Computed values

When MnFePtNi (Pmmm) (+1.5% biaxial strain in the (010) plane) is calculated with PBEsol (remark: not the ground state), the longest Pt–neighbour distance in the first coordination sphere is 2.618 Å and the relative change in the (010) interplanar spacing is -1.668 %.
We ran vdW-DF-cx on h-boron nitride and found that its conduction-band effective mass is 0.44 m_e.
When cubic barium chloride is calculated with HSE06, the calculated bandgap energy is 6.86 eV.
When Ag2Cr5Ge4O14 (P1) is calculated with r2SCAN, the largest local magnetic moment (spin contribution) is 3.670 μB.
We ran PBE on Al4PAsSb2 (P1) (lattice parameters set to Ga4PAsSb2 values) and found that its mean nearest-neighbour (NN) spacing is 2.493 Å and its Al-site bond length averaged over the 4 nearest neighbours is 2.568 Å.
We ran r²SCAN+D3(BJ) on half-Heusler MgCuBi (F-43m) (remark: without LO-TO splitting) and found that its top zone-centre optical mode is 201 cm-1.
We ran EAM (force field) on Fe7Pt8Ni (Cmmm) (under 4 GPa) and found that its mean atomic volume is 12.6 A^3/atom.
We ran GLLB-SC on LiNbO2 (P63/mmc) (-1.2% uniaxial strain along [0001]) and found that its calculated lowest direct band-gap energy E_dir is 2.388 eV.
When SbB3O6 (C2) is calculated with SevenNet-l3i5 (machine-learned potential), the formation energy per atom is -2.15 eV/atom.
When Sn7SSe3Te3 (Cm) is calculated with PET-OMat-S (machine-learned potential), the mean atomic volume is 30.0 A^3/atom.
When AuCu3O2 (R-3m) is calculated with PBE+D3(BJ), the conduction-band effective mass is 1.05 m_e.
When Al4SbAs3 (P-43m) is calculated with HSEsol, the calculated bandgap energy is 1.32 eV.
We ran MACE-MPA-0 (machine-learned potential) on Li2CoSe2 (P-4m2) (remark: not the ground state) and found that its B_0 is 28 GPa.
When NiAg11Sn3Sb (Pm) (-3% equibiaxial strain in (100), other strain components zero) is calculated with PBEsol, the near-Fermi-level density of states (DOS, window half-width ≈ 0.4 eV) is 0.297 states/eV per atom, the strain energy per atom is 25.52 meV atom⁻¹ and the average in-plane stress (σ_xx + σ_yy)/2 (tensile > 0) is -8.361 GPa.
We ran PBEsol+D3(BJ)-ATM on Al3P2As (P3m1) and found that its low-frequency dielectric constant is 10.7.
When ruthenium(VIII) oxide (P-43n) (ε_biax = +1.2% in the (111) plane) is calculated with r²SCAN+D3(BJ), the mean atomic volume is 14.8 A^3/atom.
When YSc3Ga3N7 (R3m) is calculated with BLYP (remark: doubtful: it includes the strain energy of another functional's geometry), the formation energy per atom is -1.12 eV/atom.
We ran PBE0 on AlBNP (P-6m2) and found that its calculated bandgap energy is 1.91 eV.
We ran PBEsol on TaSbO5 (Cmcm) and found that its theoretical density is 4.992 g/cc, its mean nearest-neighbour (NN) spacing is 1.888 Å, its cell parameter a is 7.441 Å, its unit-cell parameter b is 9.217 Å and its Sb-site bond length averaged over the 5 nearest neighbours is 1.893 Å.
When InAgTe2 (P-421m) (on the lattice of YAgTe2) is calculated with r2SCAN (remark: doubtful), the near-Fermi-level density of states (DOS, window half-width ≈ 0.2 eV) is 0.249 states/eV per atom.
When a 2D sheet of diarsenic trisulfide is calculated with revPBE+D3, the formation energy per atom is -0.09 eV/atom.
When MgCd2ZnO4 (P3m1) is calculated with PBEsol, the formation energy per atom is -1.49 eV/atom.
When KCuO (P4/mmm) is calculated with MACE-MPA-0 (machine-learned potential), the Debye characteristic temperature from elastic data is 293.4 K.
When TaIrO4 (P21/c) is calculated with PBEsol, the formation energy per atom is -1.80 eV/atom.
When Cd2TiSiO6 (Fm-3m) is calculated with MACE-MPA-0 (machine-learned potential), the mean atomic volume is 10.5 A^3/atom.
When a sheet of Ge4SeS7 is calculated with PBE (remark: doubtful), the electron affinity is 5.59 eV.
We ran PBEsol on LiSr2ReO6 (Fm-3m) (on the lattice of LiBa2ReO6) and found that its mean nearest-neighbour (NN) spacing is 2.105 Å and its Sr-site bond length averaged over the 12 nearest neighbours is 2.855 Å.
We ran PW91 on ScInN2 (P4/mmm) (remark: doubtful) and found that its average high-frequency dielectric constant is 11.51.
We ran AM05 on MnFeIn4O8 (F-43m) (remark: not the ground state) and found that its magnetic moment per atom is 0.65 μB per atom.
We ran PBEsol on ScTaGa2As2 (F222) (ε_biax = +0.5% in the (100) plane) and found that its cell parameter a is 5.070 Å, its unit-cell parameter b is 8.797 Å, its unit-cell edge length c is 9.010 Å, its theoretical density is 8.515 g/cc, its mean nearest-neighbour (NN) spacing is 2.678 Å and its smallest first-neighbour distance of tantalum is 2.706 Å.
When α-beryllium chloride (Ibam) (+4.5% uniaxial deformation along [001], cell otherwise fixed) is calculated with rev-vdW-DF2, the conduction-band effective mass is 0.43 m_e.
We ran PBEsol on PtPdNi2Si4 (Pm) (ε_biax = +2.4% in the (010) plane) (remark: doubtful) and found that its strain energy per atom is 8.965 meV atom⁻¹.